Simulation summary

## free-standing ZrO₂ slab (parent phase: non-polar orthorhombic Pbcn, orientation: (111), cation layers: 4), indexed on a 5.0 × 5.6 × 5.2 Å cell, bare
r²SCAN+rVV10 results
remark: not checked against measurements; the Pbcn crystal isn't quite a minimum; it may have no barrier to the lower form; only metastable
mean cation q_Bader (cation layer 1 from the surface, two-face average): 2.64 e
mean cation q_Bader (cation layer 2 from the surface, two-face average): 2.69 e

## freestanding (001)-oriented monoclinic Hf₀.₅Zr₀.₅O₂ (P21/c) thin film with a thickness of 8 cation layers, Hf and Zr in alternate planes, bare
r²SCAN+rVV10 results
remark: not checked against measurements
layer-averaged cation Bader charge (cation layer 1, numbered from the side with the higher vacuum level): 2.60 e
layer-averaged cation Bader charge (cation layer 2, numbered from the side with the higher vacuum level): 2.66 e
layer-averaged cation Bader charge (cation layer 3, numbered from the side with the higher vacuum level): 2.66 e
layer-averaged cation Bader charge (cation layer 4, numbered from the side with the higher vacuum level): 2.66 e
layer-averaged cation Bader charge (cation layer 5, numbered from the side with the higher vacuum level): 2.66 e
layer-averaged cation Bader charge (cation layer 6, numbered from the side with the higher vacuum level): 2.66 e

## a free-standing (011) film of 3 cation layers cut from non-polar orthorhombic (Pbcn) HfO2, indexed on a 4.9 × 5.7 × 5.2 Å cell, bare
r²SCAN+rVV10 results
remark: not checked against measurements; the film left that phase as it relaxed, and what it became depends on the search
mean cation q_Bader (cation layer 1 from the surface, two-face average): 2.54 e
mean cation q_Bader (cation layer 2 from the surface, two-face average): 2.61 e